Crystal	Case	Functional	W–Cl bond length [Å]	W–O(oxo) bond distance [Å]	Length of the shortest W–OH bond [Å]	Maximum W–OH bond distance [Å]
[WOCl(OH)₄]²⁻ in aqueous solution	octahedral, doublet	B3LYP-D4/C-PCM with no outer waters	2.575	1.758	1.982	2.078